VTa (space group No. 194) | r²SCAN | absorption cross section per particle volume (C_abs/V) for a small sphere immersed in water, 400 to 700 nm 9.0 μm²/μm³ | absorption cross section per particle volume (C_abs/V) for a small sphere immersed in water, 700 to 1350 nm 2.8 μm²/μm³
IrV2Ti2 (space group No. 139) | r²SCAN | reflectivity at 450 nm 52 % | reflectivity at 550 nm 56 % | reflectivity at 633 nm 58 % | reflectivity at 650 nm 58 %
ThCr2Si2-type Ni2CeAs2 | r²SCAN | magnetic moment 0.00 μ_B/atom
TiAg2F6 (space group No. 162) | r²SCAN | formation energy per atom -2.60 eV per atom
Ta4GeP (space group No. 124) | r²SCAN (remark: metallic, and in good metals electrons carry most of the heat) | K/G 2.17 | longitudinal speed of sound 5.05 km s⁻¹ | shear-wave speed cs 2.70 km s⁻¹ | Debye sound velocity vD 3.01 km s⁻¹ | Debye temperature (ΘD) 356 K | glass limit of κ_lat 0.91 W/(m K)
Ti3AuS6 (space group No. 148) | r²SCAN | real part ε1 of the complex permittivity for 633 nm light 6.1 | ε″(633 nm) 8.2
Ba6N3H2I (space group No. 164) | r²SCAN+rVV10 | electron occupation of the 5p subshell per barium atom 6.0 | band center ε_5p − E_VBM of occupied Ba states -12.56 eV | electron occupation of the 2p subshell per nitrogen atom 4.7 | band center ε_2p − E_VBM of occupied N states -0.50 eV | electron occupation of the 1s subshell per hydrogen atom 1.6 | band center ε_1s − E_VBM of occupied H states -2.82 eV
CsI4 (space group P21/c) | r²SCAN+rVV10 | cesium electric field gradient (Vzz) -2.00 ×10²¹ V/m² | (Vxx − Vyy)/Vzz at the Cs site 0.25 | modulus of the cesium nuclear quadrupole coupling e²Qq/h 0.166 MHz | max. NQR freq. (Cs) 0.035 MHz